compound, space group, system, functional, remark, result
InGaAl8As4P6, Pm, +0.75% biaxial strain in the (001) plane, DFT (PBEsol), -, "direction-averaged hole mass m_h (harmonic mean) 0.267 m0; strain energy per atom 1.269 meV/atom; average in-plane normal stress (+ tensile, − compressive) 1.258 GPa"
MgPb4SSe4, No. 87, "biaxial ε_∥ = +1%, (001) plane", DFT (LDA), "doubtful: the k-points may have missed a band edge, or a crossing of bands", "computed direct gap E_g,dir 0.931 eV"
AlPS2Se2, No. 1, -, MS-PBEl, -, direction-averaged hole mass m_h (harmonic mean) 1.219 m0
GeTe2, P63mc, -, rev-vdW-DF2, -, volume per atom 27.7 Å^3/atom
NbSnPtSe6, No. 146, -, hybrid DFT (HSE06), doubtful: it includes the strain energy of another functional's geometry, formation energy per atom -0.51 eV/atom
FeSi2C6P6, No. 162, -, hybrid DFT (HSE06), -, computed energy band gap 0.76 eV
CdHgSTe, No. 156, "biaxial ε_∥ = +0.5%, (11-20) plane", DFT (PBEsol), -, "strain energy per atom 0.222 meV/atom; average in-plane normal stress (+ tensile, − compressive) 0.323 GPa"
Rh3NiAl6, No. 38, at 8 gigapascals, r²SCAN+rVV10, -, volume per atom 12.8 Å^3/atom
Ru3Pt2NiAl2, No. 123, "[001], [110] shear strain component = +5.4%", DFT (r2SCAN), -, average distance from each atom to its closest neighbor 2.528 Å; shortest Ru nearest-neighbour distance 2.500 Å; maximum first-shell Ru–neighbour separation r_max 2.813 Å
Cu2SiTe3, No. 9, -, PET-MAD-S 1.6 (machine-learned potential), -, volume per atom 26.1 Å^3/atom
Ba3Pb2Si2, Immm, -, N12, -, computed energy band gap 0.00 eV
TiPdPb, No. 216, -, hybrid DFT (HSE06), -, unit-cell parameter a 6.242 Å; ρ 9.872 g/cm3; average distance from each atom to its closest neighbor 2.703 Å